We ran r2SCAN on r2SCAN+rVV10 geometries on a surface Ru atom (bonded to 9 Ru, and to Cl and W of the adsorbate; 0.1 Å above the adsorbate-free surface's top heavy atom; one of 2 alike) beside intact adsorbed WCl5 on pristine ruthenium (0001) substrate (adsorbate coverage of 0.99 per nm²) (remark: at best metastable, as a reacted form is lower) and found that its ground-state QTAIM charge of Ru is 0.04 e and its Bader charge on core-ionised Ru, counting the hole's positive charge is -0.24 e.